First-principles data

Q: What does ωB97M-V/SMD//B3LYP-D4 with no outer waters give for the [VOF4(OH)]²⁻ anion in water (singlet with an octahedral ligand arrangement)?
A: The smallest V–F Wiberg bond index (WBI) is 0.27, the max Wiberg BO for V–F bonds is 0.55, the Wiberg index of the vanadium–oxo bond is 2.00 and the Wiberg bond index (WBI) between V and the hydroxo ligand is 0.85.

Task: estimate the ωB97M-V/SMD//B3LYP-D4 with no outer waters result for VOF3(OH)(H2O)⁻ (aq) (singlet state, distorted octahedral geometry).
Answer: smallest V–F Wiberg bond index (WBI) 0.57, max Wiberg BO for V–F bonds 0.58, Wiberg index of the vanadium–oxo bond 2.04, Wiberg bond index (WBI) between V and the hydroxo ligand 0.89 and V–OH2 Wiberg bond index 0.09